Simulation summary

- an O vacancy with 2 N in place of 2 O beside it near the interface of amorphous HfO2 on amorphous In2O3, 1.0 Å into the amorphous HfO2 from interface 1: HISS (remark: one site in one model; one charge is only metastable; involves a charge at which two N have bonded as N2 or its anion; the defect moves or rebonds away from this site; includes a wider rearrangement of the stack; an unsure charge correction; its depth differs with its charge; the same calculation in HSE06 missed its lab check) E_t − E_v (+5/+2), a-In2O3 3.29 eV